DFT results

Calculations on Co₃Zn (101̄0) in R3̄m, No. 166 (5.1 Å thin film) with HSEsol yield a calculated bandgap of 0.0 eV.

With hybrid DFT (HSE06), we obtain for Ba6Pd2Zn in P-31m (remark: doubtful: it includes the strain energy of another functional's geometry) a formation energy from the elements of -0.4 eV/atom.

With hybrid DFT (HSE06), we obtain for CoNiRu (100) in C2/m, No. 12 (5.2 Å thin film) (remark: doubtful: it includes the strain energy of another functional's geometry) a γ_surf of 1.9 J/m^2.

With BEEF-vdW, we obtain for ordered In₁.₅Ga₀.₅Te₅ in Cm, No. 8 (remark: doubtful: it includes the strain energy of another functional's geometry) a formation energy from the elements of -0.2 eV/atom.

Calculations on the (100) surface of Y2HfRh2 in P4/mbm (13.9 Å film) with vdW-DF-cx yield a vacuum work function of 2.6 eV.

Calculations on Ca₂LaNi₈Sr in R3m, No. 160 with TM (remark: doubtful: it includes the strain energy of another functional's geometry) yield a formation energy from the elements of -0.1 eV/atom.

With WC, we obtain for Cu₅Pd₄ in I4/mmm, No. 139 a formation energy from the elements of -0.1 eV/atom.

With DFT (r2SCAN), we obtain for a hafnium dopant on a zirconium site (12-fold site) in ordered Zr₀.₇₅Ti₀.₂₅Rh in P4/mmm, No. 123 (1 in every 12 substituted) a density of states N(E) averaged over approximately EF ± 0.4 eV of 0.945 states/eV per atom.

With PET-OMat-S (machine-learned potential), we obtain for YTaN2 in R-3m a G_Hill of 137.8 GPa, a modulus of elasticity (Hill average) of 344.1 GPa, an elastic modulus C11 of 394.8 GPa, an elastic modulus C12 of 132.1 GPa, an elastic modulus C13 of 152.7 GPa and an elastic modulus C33 of 390.0 GPa.

With DFT (r2SCAN), we obtain for a tungsten dopant on a vanadium site (site 1 of 2) in ordered Ta₀.₅Nb₀.₅VO₃ in R3, No. 146 (1 in every 8 substituted) a lattice parameter a of 5.061 angstrom, a c of 14.98 angstrom, an average distance from the dopant site to its 6 nearest neighbors of 2.135 angstrom and a volume change per atom of -0.130 %.

Calculations on a neutral Ge vacancy (site 4 of 4) in Ge2Si in P21 (24-atom cell) with hybrid DFT (HSE06) yield a calculated gap between the highest occupied and lowest unoccupied levels of 0.000 eV.

With hybrid DFT (HSE06), we obtain for Cs₃O₂S₂V (100) in Imm2, No. 44 (9.8 Å thin film) a VBM depth below vacuum of 5.0 eV.

Calculations on Al₂GeO₅ (001) in Cmcm, No. 63 (9.4 Å thin film) with vdW-DF3-opt2 yield a CBM depth below vacuum of 4.3 eV.

With DFT (r2SCAN), we obtain for AgCaPdZn (112̄0) in R3m, No. 160 (4.4 Å thin film) a γ_surf of 0.9 J/m^2.

With OFR2, we obtain for CO₅Ti₄ (100) in C2/m, No. 12 (18.3 Å thin film) a vacuum work function of 3.2 eV.

Calculations on a neutral indium-site vacancy in CaInZn in Pnma, No. 62 (24-atom cell, μi = μi(pure element)) with optB88-vdW (remark: doubtful: it includes the strain energy of another functional's geometry) yield an energy of formation of 1.5 eV.

Calculations on the (001) surface of Pb2PdCl6 in P21/c (8.1 Å film) with hybrid DFT (HSE06) yield a VBM depth below vacuum of 7.6 eV.

With DFT-PBEsol, we obtain for a neutral selenium-site vacancy (site 1 of 2) in GeSe₆Sn₅ in C2/m, No. 12 (36-atom cell, μi = μi(pure element)) (remark: doubtful: the cell's symmetry or starting geometry may have kept it from a lower structure) an energy of formation of 2.1 eV.

Calculations on a slab cut parallel to the (110) plane of AlGeLa (ca. 8 Å thick, outermost aluminum exchanged for zinc) with vdW-DF-cx yield a density of states N(E) averaged over approximately EF ± 0.2 eV of 0.565 states/eV per atom.

With DFT (r2SCAN), we obtain for a hafnium dopant on a titanium site in Al₈PdTi₂ in P4/mmm, No. 123 (1 in every 8 substituted) a lattice parameter a of 4.084 angstrom, a c of 10.62 angstrom, an average distance from the dopant site to its 12 nearest neighbors of 2.865 angstrom and a volume change per atom of 0.734 %.

With hybrid DFT (HSE06), we obtain for Ni₃Rh₂ (001) in Immm, No. 71 (12.8 Å thin film) a density of states N(E) averaged over approximately EF ± 0.2 eV of 0.381 states/eV per atom, a spin polarization near the Fermi level of -48.37 % and a largest on-site spin moment of 1.268 μ_B.

Calculations on Co₂NiPd₂ (112̄0) in R3m, No. 160 (7.8 Å thin film) with hybrid DFT (HSE06) (remark: doubtful: the run may have ended in a false, metastable or unconverged electronic or spin state) yield a vacuum work function of 4.3 eV.

With DFT-PBEsol, we obtain for a neutral silicon-site vacancy (site 5 of 5) in Co₂NiSi₅Ti in P3m1, No. 156 (36-atom cell, μi = μi(pure element)) an energy of formation of 3.0 eV.

Calculations on a neutral nitrogen-site vacancy in C₃CrNTi₃ in Cm, No. 8 (32-atom cell, μi = μi(pure element)) with WC (remark: doubtful: it includes the strain energy of another functional's geometry) yield an energy of formation of 2.0 eV.